First-principles data

AlI2 adsorbed on Al/Cu-terminated θ-CuAl2(101); rev-vdW-DF2; shortest bond from adsorbate Al to surface Cu: 2.35 Å; shortest bond from adsorbate Al to surface Al: 2.75 Å; shortest bond from adsorbate I to surface Al: 3.00 Å; longest Al-I bond length within the adsorbate: 2.64 Å
Al(Me-amd)I2 adsorbed on Al/Cu-terminated η2-CuAl(001) (axes b < c < a), Me-amd: N,N'-dimethylacetamidinate; rev-vdW-DF2; shortest bond from adsorbate Al to surface Cu: 2.37 Å; shortest bond from adsorbate Al to surface Al: 2.86 Å; shortest bond from adsorbate N to surface Al: 2.01 Å; shortest bond from adsorbate C to surface Al: 2.12 Å; shortest bond from adsorbate I to surface Al: 2.81 Å; Al-N bond length within the adsorbate: 2.00 Å
DMAI/Cu(100) (clean surface), non-dissociative adsorption, θ = 0.99 nm⁻²; vdW-DF2; shortest bond from adsorbate Al to surface Cu: 2.77 Å